DFT results

With LDA, we obtain for HfSb₄Ta₄ (#87) (remark: doubtful: it includes the strain energy of another functional's geometry) an alloy formation enthalpy from the I4/m parent compounds Hf₅Sb₄ and Ta₅Sb₄ of 43.38 meV per atom.